Simulation summary

Formula & Symmetry & System & Functional & Result & experimental value \\
\hline
ThMgAg$_{2}$ & #225 & - & r2SCAN & volume 22.8 A^3/atom & - \\
RbFeMo$_{2}$O$_{8}$ & #164 & - & HSE06 & theoretical smallest direct band-gap energy E$_{g}$,dir 3.94 eV; crystallographic density D$_{x}$ 3.53 g/cc & - \\
KCu$_{2}$Se$_{2}$ & #139 & - & r2SCAN & crystallographic density D$_{x}$ 5.02 g/cc; ΔE vs. competing phases -37 meV per atom; cohesive energy 3.39 eV atom⁻¹; electronic density of states at the Fermi level N(E$_{F}$) 0.52 per eV per atom & - \\
EuNi$_{2}$ & #194 & - & r2SCAN & highest magnetic moment on any atom 6.80 μ_B; μ$_{0M}$ 1.60 T; spin polarization ratio at the Fermi energy (absolute value) 68 % & - \\
CaZn$_{5}$ & #191 & - & r2SCAN & crystallographic density D$_{x}$ 5.97 g/cc; electronic density of states at the Fermi level N(E$_{F}$) 0.30 per eV per atom & - \\
K$_{4}$Cu$_{4}$S$_{5}$ & #65 & - & r2SCAN & volume 22.9 A^3/atom & - \\
Cr2SiO4 & Fddd & - & PBE+U & highest magnetic moment on any atom 3.04 μ_B; μ$_{0M}$ 0.00 T; E(lowest non-FM order) − E(FM) -90 meV per magnetic atom & - \\
CoMnS$_{2}$ & #26 & - & r2SCAN & highest magnetic moment on any atom 4.08 μ_B; μ$_{0M}$ 0.30 T; E(lowest non-FM order) − E(FM) -215 meV per magnetic atom & - \\
Ba$_{3}$WO$_{6}$ & #12 & - & PBE0 & formation enthalpy -2.73 eV atom⁻¹ & - \\
CaCoO$_{3}$ & #14 & - & r2SCAN+U & crystallographic density D$_{x}$ 4.57 g/cc; ΔE vs. competing phases 105 meV per atom & - \\
KCuMn$_{2}$S$_{3}$ & #69 & - & PBE & crystallographic density D$_{x}$ 3.32 g/cc; ΔE vs. competing phases -5 meV per atom; cohesive energy 3.81 eV atom⁻¹ & - \\
HfRu$_{2}$Be$_{3}$ & #191 & - & PBE & formation enthalpy -0.27 eV atom⁻¹ & - \\
CsCl-type CaTl & Pm-3m & - & r2SCAN & crystallographic density D$_{x}$ 7.08 g/cc; cohesive energy 2.61 eV atom⁻¹; electronic density of states at the Fermi level N(E$_{F}$) 0.45 per eV per atom & - \\
FrAcSiS$_{4}$ & #19 & - & HSEsol & net spin moment 0.00 μB/atom & - \\
Rb$_{2}$FeF$_{4}$ & #139 & double counting: following, kelvin: 600 & PBEsol+DMFT at 600 K & magnetic-ion contribution to the states at the poorer edge of the DMFT gap (0 if there is no gap or a wide band sets it) 0.0 % & - \\
ordered TiNI$_{0.5}$Br$_{0.5}$ & #25 & - & rev-vdW-DF2 & net spin moment 0.00 μB/atom & - \\
BaSi$_{2}$O$_{2}$N$_{2}$ & #36 & - & r2SCAN+rVV10 & crystallographic density D$_{x}$ 4.59 g/cc; cohesive energy 6.23 eV atom⁻¹ & - \\
Ni$_{2}$MnS$_{3}$ & #194 & - & r2SCAN+rVV10 & volume 14.7 A^3/atom & - \\
YNi4Sn & F-43m & double counting: fixed, kelvin: 600 & PBEsol+DMFT at 600 K with a fixed double counting & magnetic-ion contribution to the states at the poorer edge of the DMFT gap (0 if there is no gap or a wide band sets it) 0.0 % & - \\
Pb$_{2}$P$_{2}$Se$_{6}$ & #148 & - & r2SCAN+rVV10 & formation enthalpy -0.37 eV atom⁻¹ & - \\
MgMnN2 & Pnma & - & r2SCAN & net spin moment 0.00 μB/atom & - \\
CsTl$_{4}$Br$_{3}$Cl$_{2}$ & #166 & - & r2SCAN & net spin moment 0.00 μB/atom & - \\
CsBaCl$_{3}$ & #140 & - & r2SCAN0 & theoretical energy gap 7.30 eV & - \\
SrCrSb & P4/nmm & - & r2SCAN & net spin moment 0.00 μB/atom & - \\
CuInF$_{6}$ & #34 & - & r2SCAN & highest magnetic moment on any atom 1.23 μ_B; μ$_{0M}$ 0.00 T; E(lowest non-FM order) − E(FM) -1 meV per magnetic atom & - \\
antifluorite K$_{2}$Te & - & - & PBE & crystallographic density D$_{x}$ 2.45 g/cc; ΔE vs. competing phases -171 meV per atom; cohesive energy 2.42 eV atom⁻¹ & density = 2.51 g/cm³ (fluorite, X-ray), cohesive energy = 2.52 eV per atom (heats of formation) \\
2H-MoSe$_{2}$ & #194 & - & r2SCAN+D4 & formation enthalpy -0.76 eV atom⁻¹ & formation enthalpy = -234.4 kJ/mol (298 K, fluorine combustion calorimetry) \\
Fe$_{3}$GaAs & #187 & - & PBE & formation enthalpy -0.10 eV atom⁻¹ & - \\
NaFe$_{3}$O$_{5}$ & #12 & - & r2SCAN & theoretical energy gap 0.70 eV & - \\
TlCoIO$_{6}$ & #149 & - & r2SCAN+U & volume 12.3 A^3/atom & - \\
baddeleyite-type TiO2 & P21/c & - & r2SCANh & formation enthalpy -3.32 eV atom⁻¹ & TiO2 (rutile, P42/mnm): formation enthalpy = -944 kJ/mol, or -3.261 eV/atom (298 K) \\
YCuTe$_{2}$ & #62 & - & HSE06 & theoretical smallest direct band-gap energy E$_{g}$,dir 1.21 eV & - \\